Calculated properties

We ran GFN1-xTB (tight binding) on hexagonal ordered W₀.₅Mo₀.₅Se₂ in P-6m2 (+1.5% biaxial strain in (0001), no Poisson relaxation) and found that its softest optical mode frequency at q = 0 (negative if unstable) is 17.75 1/cm. When P in Cmce (-0.5% biaxial strain in the (010) plane) is calculated with LDA, the softest optical mode frequency at q = 0 (negative if unstable) is 79.04 1/cm. When SrNaIn2 in Fm-3m is calculated with r²SCAN, the softest optical mode frequency at q = 0 (negative if unstable) is 53.66 1/cm. We ran PBEsol on tetragonal Pb₂TiSnO₆ in P4/mmm and found that its softest optical mode frequency at q = 0 (negative if unstable) is -205.6 1/cm. We ran PBEsol on cubic MgAg₂ in Fd-3m (at the lattice parameters of MgCu₂) and found that its softest optical mode frequency at q = 0 (negative if unstable) is -98.42 1/cm. We ran PBE+D3(BJ) on trigonal ordered SnS₁.₅Se₀.₅ in P3m1 and found that its softest optical mode frequency at q = 0 (negative if unstable) is 29.76 1/cm. When trigonal Te in P3121 is calculated with LDA, the softest optical mode frequency at q = 0 (negative if unstable) is 80.05 1/cm. When purple plague (AuAl₂) in Fm-3m (+0.5% uniaxial strain parallel to [111]) is calculated with r²SCAN, the softest optical mode frequency at q = 0 (negative if unstable) is 228.1 1/cm. We ran Stillinger-Weber (force field) on R8 Si in R-3 (uniaxial strain ∥ [0001]: +1%, transverse dimensions constant) and found that its softest optical mode frequency at q = 0 (negative if unstable) is 120.5 1/cm. When trigonal CV₂ in P-3m1 (under biaxial strain of +2.25% in the (0001) plane) is calculated with PBE, the softest optical mode frequency at q = 0 (negative if unstable) is 204.5 1/cm. When tetragonal SnBi in I-4m2 is calculated with PBE, the softest optical mode frequency at q = 0 (negative if unstable) is 39.15 1/cm. We ran PBEsol on HfSiSe in P4/nmm (-1% biaxial strain in the (001) plane) and found that its softest optical mode frequency at q = 0 (negative if unstable) is 96.41 1/cm. When monoclinic YSc₃Al₂N₆ in Cm is calculated with PET-MAD-S 1.6 (machine-learned potential), the softest optical mode frequency at q = 0 (negative if unstable) is 105.7 1/cm. We ran PET-MAD-S 1.6 (machine-learned potential) on TaNb2C3 in R32 (-1.5% uniaxial strain along [0001]) and found that its softest optical mode frequency at q = 0 (negative if unstable) is 166.8 1/cm. When trigonal Ga₃Al₃PSb₅ in P3m1 is calculated with PET-OMAD-S (machine-learned potential), the softest optical mode frequency at q = 0 (negative if unstable) is 29.41 1/cm. We ran MACE-MPA-0 (machine-learned potential) on trigonal Ba₃SnTa₂O₉ in P-3m1 and found that its softest optical mode frequency at q = 0 (negative if unstable) is -100.6 1/cm.